| compound | symmetry | theory | resistivity times mean free path along worst axis [×10⁻¹⁶ Ω m²] |
|---|---|---|---|
| La6Ag5Sn | Immm | DFT (r2SCAN) | 25.4 |